Formula	Space group	Theory	Efficiency of one zone of a flat lens at a wavelength of 532 nm [%]
tetragonal ordered Ge₀.₅Si₀.₅S₂	I-4, No. 82	Meep, on r²SCAN with the gap of HSE06	52.5